First-principles data

Compound & Case & Theory & Substitution energy [eV] \\
\hline
double perovskite MgLa$_{2}$GeO$_{6}$ & Ca$_\text{La}$, 1/8 substitution & r²SCAN & 4.00 \\